{"compound": "wurtzite AlN", "system": "pair made of a Hf-for-Al substitution and a Sc-for-Al substitution, charge 0, spin 1/2, about C1 symmetry, nucleus: Al with 4 N at 1.86 to 1.92 Å, 3.05 Å from the atom with the most spin", "method": "DD-PBE0 on HSE06 geometries", "²⁷Al nuclear quadrupole coupling constant (NQCC) [MHz]": 3.31, "N↑ − N↓ in the atom's Voronoi cell [electrons]": 0.087}